Calculated properties

[DFT (r2SCAN)] BaPdSr6 (I4/m, tetragonal): net magnetization = 0.00 μB per atom
[DFT (r2SCAN)] CuF6K2Ni (I4/mmm, tetragonal): E_f = -2.50 eV per atom
[DFT (PBE)] AlGd4Zn (I422, tetragonal): volume = 27.9 Å³ per atom
[r2SCAN+rVV10] rubidium hexachlorostannate(IV) (Fm-3m, cubic): theoretical density = 3.32 g/cc, decomposition energy (negative if stable) = -162 meV per atom, atomization energy per atom = 3.28 eV per atom
[hybrid DFT (HSE06)] Au3Cs3P2 (Cmce, orthorhombic): calculated band-gap energy = 1.81 eV
[DFT (r2SCAN)] F6GdK3 (P2_1/c, monoclinic) (remark: the magnetic order is undecided): net magnetization = 0.70 μB per atom
[hybrid DFT (HSE06)] NaBeN (Cmce): calculated min. direct gap = 2.57 eV
[HSEsol] Al2MgSe4 (P-3m1, trigonal): calculated min. direct gap = 0.43 eV
[DFT (r2SCAN)] As2Ga2GeLi4 (I-4m2, tetragonal): net magnetization = 0.00 μB per atom
[DFT (PBEsol)] thallium(I) nitrite (P2_1, monoclinic): volume = 17.0 Å³ per atom
[r2SCAN+rVV10] magnesium diiodide (Pa-3, cubic): theoretical density = 4.81 g/cc, decomposition energy (negative if stable) = 149 meV per atom, atomization energy per atom = 2.65 eV per atom; vs experimental value: MgI2 (C6, P-3m1): density 4.48 g/cm³; MgI2 (P-3m1): cohesive energy 2.52 eV per atom (heats of formation)
[DFT (r2SCAN)] Hg2PtI6 (P-1): r2SCAN-calculated ε_inf = 6.58
[DD-RSH-CAM] LiBF4 (I41/a): calculated DD-RSH-CAM minimum direct gap minus fundamental gap = 0.24 eV
[r2SCAN+U] KO6OsSrTi (F-43m, cubic): E_f = -2.50 eV per atom
[DFT (r2SCAN)] C2FGd3 (P-3m1, trigonal) (remark: the magnetic order is undecided): maximum local moment m_max = 6.99 μB, magnetization = 2.36 T, absolute value of the spin polarization at EF = 100 %, energy change from FM to the most stable non-FM ordering = -6 meV per magnetic atom
[r2SCAN+U] Ag3F14Ti2 (P-1, triclinic) (remark: the magnetic order is undecided): maximum local moment m_max = 0.48 μB, magnetization = 0.03 T
[DFT (r2SCAN)] Au6In7La5 (Amm2, orthorhombic): net magnetization = 0.00 μB per atom
[DFT (r2SCAN)] MnNb3S6 (P6_322, hexagonal): net magnetization = 0.43 μB per atom
[r2SCAN+U] Cs3CoFeO5 (Pm): calculated min. direct gap = 1.38 eV
[r2SCAN+U+rVV10] Fe3(H2PO4)(PO4)(OH)5·H2O (Cm): energy change from FM to the most stable non-FM ordering = -98 meV per magnetic atom
[G0W0@r2SCAN] LuNbO6Sn2 (R3m, rhombohedral): lowest direct r2SCAN+G0W0 bandgap = 4.05 eV, difference between the direct and fundamental band gaps (G0W0 from r2SCAN) = 0.00 eV
[DFT (r2SCAN)] K2CuMnFeS4 (P4222): calculated min. direct gap = 1.14 eV
[DFT (r2SCAN)] CuIO2Sr2 (R-3m, rhombohedral): net magnetization = 0.00 μB per atom
[DFT (PBE)] Fe4Ge2MnTa (R-3m, rhombohedral): maximum local moment m_max = 2.80 μB, magnetization = 0.48 T, absolute value of the spin polarization at EF = 97 %, energy change from FM to the most stable non-FM ordering = 77 meV per magnetic atom
[r2SCAN+rVV10] Cl5CsTc (C2/m, monoclinic): volume = 27.1 Å³ per atom
[DFT (r2SCAN)] Mg2MoO6V (P2_1/c, monoclinic): net magnetization = 0.00 μB per atom
[DFT (r2SCAN)] VGeSi (P3212): volume = 13.4 Å³ per atom
[r2SCAN+U+rVV10] Br4FeMn (R-3m, rhombohedral): maximum local moment m_max = 4.55 μB, magnetization = 0.07 T, energy change from FM to the most stable non-FM ordering = -1 meV per magnetic atom
[PBEsol against the same mixture] ThPtGe (P63mc), compare: mixture: ΔE vs. competing-phase mixture (PBEsol) = -75 meV per atom
[DFT (r2SCAN)] LuPaPt2 (Pmmn, orthorhombic): theoretical density = 15.26 g/cc, atomization energy per atom = 6.74 eV per atom, DOS at EF = 0.976 per eV per atom
[DFT (r2SCAN)] TaON (R-3m): net magnetization = 0.00 μB per atom
[DFT (r2SCAN)] Rb3CuZrS4 (P21): calculated band-gap energy = 2.38 eV